Simulation summary

When a neutral Ta vacancy in TaNb₄TiC₃ (space group Cm) (36-atom cell, chemical potentials of the pure elements) is calculated with r2SCAN, the formation energy is 5.21 eV.
When the AuAsTe (100) surface (space group C2/m) (d_slab = 11.8 Å) is calculated with r²SCAN+rVV10 (remark: doubtful: it includes the strain energy of another functional's geometry), the surface energy is 0.43 J/m^2.
When Mg₂RhAl₃ (space group P6₃/mmc) is calculated with PET-OMat-S (machine-learned potential) (remark: without LO-TO splitting), the highest Γ-point phonon frequency is 467 cm-1.
We ran rVV10 on ordered Hf₀.₅Ti₀.₅Se₂ (space group P2/m) and found that its near-Fermi-level density of states (DOS, window half-width ≈ 0.4 eV) is 0.312 states/eV per atom.
We ran HSE06 on a neutral W vacancy in SrW₂O₆ (space group C2/m) (27-atom simulation cell) and found that its average outward relaxation of the first-neighbor shell around the defect is 0.143 Å and its maximum atomic displacement in the host lattice is 0.421 Å.
When CoAl₂TeO₈ (space group Cmmm) is calculated with PBEsol, the near-Fermi-level density of states (DOS, window half-width ≈ 0.4 eV) is 0.195 states/eV per atom, the near-EF spin polarization is -66.81 % and the highest spin moment of any atom is 0.607 μB.
We ran PET-OMat-S (machine-learned potential) on the (110) surface of TaCu2Al (space group P4/mmm) (4.0 Å film) and found that its surface energy is 1.63 J/m^2.
When the (010) surface of Ni7Al3 (space group C2/m) (3.6 Å film) is calculated with HSE06, the calculated bandgap energy is 0.00 eV.
When a neutral O vacancy (site 5 of 5) in Ca₂NiTe₄O₁₀Cl₂ (space group P1̄) (38-atom simulation cell) is calculated with HSE06, the calculated maximum gap around the Fermi energy is 2.673 eV, the calculated energy gap between occupied and unoccupied states is 2.673 eV, the net spin magnetization integrated over the cell is 4 μB and the highest spin moment of any atom is 1.720 μB.
We ran TM on Pb substituting for Sc in K₃ScCl₆ (space group R3̄) (substitution level 1/4) (remark: doubtful: it includes the strain energy of another functional's geometry) and found that its energy of substitution is 5.79 eV.
We ran HSE06 on a neutral Ag antisite on the Ru site in RuAgSn₄ (space group Fmmm) (24-atom cell, chemical potentials of the pure elements) (remark: doubtful: it includes the strain energy of another functional's geometry) and found that its formation energy is 1.50 eV.
When the SnPtO₄ (010) surface (space group Cmmm) (d_slab = 9.9 Å) is calculated with HSE06, the conduction band minimum below the vacuum level is 6.52 eV.
We ran r2SCAN on Ba3FeSb2O6 (space group P-3m1) (remark: not the ground state) and found that its formation energy from the elements is -2.04 eV/atom.
When a (100) film of Co3PtPd2 (about 11 Å thick (on the ordered crystal's own axes)) is calculated with HSE06, the E_vac − EF is 4.59 eV.
When a neutral Bi antisite on the Mn site in MnBiS₂Cl (space group Pnma) (40-atom simulation cell) is calculated with r²SCAN+rVV10 (remark: not the ground state; doubtful: the run may have ended in a false, metastable or unconverged electronic or spin state), the net spin magnetization integrated over the cell is 36 μB.
When CoIrPt2Si2 (space group P-4m2) is calculated with SevenNet-l3i5 (machine-learned potential), the mixing enthalpy with respect to P4/nmm CoPtSi and P4/nmm IrPtSi is -7.665 meV per atom.
When a neutral O interstitial in Cs2PbCl6 (space group P-3) (27-atom cell) is calculated with HSE06, the calculated maximum gap around the Fermi energy is 2.886 eV and the calculated energy gap between occupied and unoccupied states is 2.246 eV.
When a neutral Co antisite on the Ni site in Rb₂CoNi₂S₄ (space group Fmmm) (36-atom simulation cell) is calculated with r2SCAN, the average outward relaxation of the first-neighbor shell around the defect is 0.001 Å and the maximum atomic displacement in the host lattice is 0.034 Å.
When the Pt₂PdB (100) surface (space group Cmcm) (d_slab = 8.4 Å) is calculated with vdW-DF2 (remark: doubtful: it includes the strain energy of another functional's geometry), the surface energy is 1.14 J/m^2.
When a neutral N vacancy (next to 4 Hf, 1 Ti and 1 V) in HfTi₂VN₄ (space group P4mm) (32-atom simulation cell) is calculated with HSE06, the near-Fermi-level density of states (DOS, window half-width ≈ 0.4 eV) is 0.407 states/eV per atom.
We ran HISS on the In₂GaAlSe₆ (001) surface (space group C2/c) (d_slab = 10.5 Å) and found that its calculated bandgap energy is 2.69 eV.
When a neutral P vacancy in CaCo4P2 (space group P42/mnm) (28-atom cell) is calculated with r²SCAN+rVV10 (remark: doubtful: the cells may be in different spin or electronic states, so their differences needn't come from the stated change), the near-Fermi-level density of states (DOS, window half-width ≈ 0.4 eV) is 0.810 states/eV per atom and the net spin magnetization integrated over the cell is 18.53 μB.
We ran r²SCAN+D3(BJ) on BaGaTaO5 (space group C2/c) and found that its directional harmonic mean hole mass ⟨1/mh*⟩⁻¹ is 2.786 m_0.
When the (11-20) surface of Bi2Sb2Te3 (space group R-3m) (6.6 Å film) is calculated with PET-OMat-S+D3(BJ) (machine-learned potential), the surface energy is 0.56 J/m^2.
When the (11-20) surface of Pt2PdGe4 (space group R-3m) (4.0 Å film) is calculated with AM05, the near-Fermi-level density of states (DOS, window half-width ≈ 0.2 eV) is 0.590 states/eV per atom.
When W₂Pd₁₂InGa (space group I4/mmm) is calculated with r²SCAN-L, the formation energy from the elements is -0.21 eV/atom.
We ran r2SCAN on the TiAu₃Zn₂ (110) surface (space group P4/mmm) (d_slab = 6.5 Å) and found that its E_vac − EF is 4.51 eV.
We ran PBEsol on the Ti₂TaCo₃ (101) surface (space group P4/mmm) (d_slab = 8.2 Å) and found that its E_vac − EF is 3.87 eV.
When Bi substituting for Ca in okayamalite (Ca₂B₂SiO₇) (substitution level 1/8) is calculated with PBEsol (remark: doubtful: the cell isn't fully relaxed), the net spin magnetization integrated over the cell is 1 μB and the highest spin moment of any atom is 0.208 μB.
When the YAlSi (110) surface (space group I4₁md) (d_slab = 5.7 Å) is calculated with r2SCAN, the surface energy is 1.18 J/m^2.
When Ni₂AsPO₈ (space group Imm2) is calculated with PET-OMat-S (machine-learned potential) (remark: doubtful: the cell and its end members may not have kept one structure), the mixing enthalpy with respect to I41md NiAsO₄ and I41md NiPO₄ is 6.928 meV per atom.
When a neutral Ca vacancy in Rb2SrCaAs2 (space group P-4m2) (24-atom cell, from the pure elements) is calculated with r²SCAN+rVV10, the formation energy is 3.96 eV.